First-principles data

Compound, Space group, Case, Method, Remark, Result
(100)-oriented GaB4As5 surface, "I-4m2, no. 119", -, r²SCAN+rVV10, -, E_surf 1.3 J/m²
TiO, F-43m, -, r²SCAN, -, net magnetization 0.1 μ_B/atom
Ta2NbCdP2S2, Pmn21, -, r²SCAN, -, calculated density 7.87 g/cc; formation energy with respect to competing phases 41 meV atom⁻¹; cohesive energy of the solid 5.51 eV atom⁻¹; N(EF) 0.27 per eV per atom
SrCuGa, "Pnma, no. 62", -, r²SCAN, -, net magnetization 0.0 μ_B/atom
Co15RuAl15B, Pc, -, r²SCAN, -, calculated density 6.47 g/cc; cohesive energy of the solid 4.77 eV atom⁻¹; N(EF) 0.158 per eV per atom
(11-1)-oriented LuWO4 surface, "P2/c, no. 13", -, r²SCAN+U+rVV10, -, E_surf 1.1 J/m²
La2NiP, Cmcm, "(101) surface, no spin", DFT-LDA, -, workfunction 3.2 eV
TlAc3O6, "R-3, no. 148", -, r²SCAN, -, EST (electron) 0.71 eV; electron polaron level below the CBM 1.89 eV; small electron polaron binding energy on a metal or metalloid site 0.71 eV
(103)-oriented LiZnSiPN4 surface, "I-4, no. 82", -, r²SCAN, may be polar, E_surf 2.5 J/m²
In4Ga8O15(AsO4)2, "P321, no. 150", -, HSE, -, computed minimum vertical gap between the valence and conduction bands 2.92 eV; bandgap calculated with spin–orbit coupling (SOC) 2.72 eV
RaSnO3, P63/mmc, -, r²SCAN+rVV10, -, enthalpy of formation -2.5 eV atom⁻¹
Ba2BiO4, "I4/mmm, no. 139", -, r²SCAN, -, V/N 19 Å^3/atom